With LAK on r2SCAN geometries, we obtain for an O atom (bonded to 1 In and 2 Ga at 1.86 to 2.15 Å) in a-InGaZnO4 (undefected host, quenched structure no. 3) (remark: such values missed their lab check; a learned potential made the glass; the sign means little, as η is near 1) a ¹⁷O quadrupolar coupling constant C_Q of -3.82 MHz.